First-principles data

Within transition-state theory on rev-vdW-DF2//r2SCAN+rVV10 (no better than guessing on published processes), the initial uptake of (1-ethyl-1,4-cyclohexadiene)(ethylbenzene)ruthenium after the inhibitor trimethoxy(propyl)silane (100 Pa; a layer with a one-molecule gap in each cell wherever it stays) on TiN(100) (bare) vs. a-Si3N4 (NH2: 4.3 nm⁻², NH: 4.3 nm⁻²) (precursor partial pressure 10 Pa) (remark: this method missed its lab check on sticking probabilities; first steps on ideal surfaces, not a film's selectivity; one patch of a glass that a learned potential made; the limits are for a further step that takes 1 s or no time; the slab has a lower form; this approach missed its lab check on selectivity) is found to have a lower bound on log10 of the TiN(100):Si3N4 uptake-rate ratio at 150 °C of 5.5, a lower bound on log10 of the TiN(100):Si3N4 uptake-rate ratio at 250 °C of 4.7, a lower bound on log10 of the TiN(100):Si3N4 uptake-rate ratio at 350 °C of 4.2, an upper-bound log10 uptake-rate ratio TiN(100)/Si3N4 at 150 °C of 11.6, an upper-bound log10 uptake-rate ratio TiN(100)/Si3N4 at 250 °C of 8.9 and an upper-bound log10 uptake-rate ratio TiN(100)/Si3N4 at 350 °C of 7.2.